When the reaction SiH3(g) + Cl* → SiH3Cl(g) (abstraction by a radical) at a surface Si atom on Cl-passivated Si(111) (1.15 nm² supercell) is calculated with r2SCAN+rVV10, the zero-point correction to the activation barrier (from the adsorbed state) is 0.00 eV, the zero-point correction to the transition-state energy (relative to the separated reactants) is 0.02 eV, the zero-point correction to the adsorption energy before reaction is 0.03 eV and the zero-point correction to the reaction energy (from the separated reactants to the separated products) is 0.09 eV.
When the reaction O-SiH(NMe2)2* + OH → O-Si(NMe2)2(OH)* + H (ligand's substitution by a radical; following O-H* + SiH(NMe2)3 → O-SiH(NMe2)2* + HNMe2; the grafted Si is bonded to one O of the surface) on SiO2(101) surface (α-cristobalite) bearing 4.9 OH/nm² as single silanols (1.63 nm² surface cell) is calculated with r2SCAN+rVV10 (remark: the surface has already gained unpaired spins), the zero-point correction to the activation barrier (from the adsorbed state) is -0.06 eV and the zero-point correction to the adsorption energy before reaction is 0.09 eV.